Computed values

Task: estimate the DFT-HSE06 result for BaSrY2F10 (C2/m).
Answer: calculated band-gap energy 8.4 eV

Q: What does DFT-r2SCAN give for Cs4CuAg3O4 (Fmm2)?
A: The volume per atom is 26 Å^3/atom.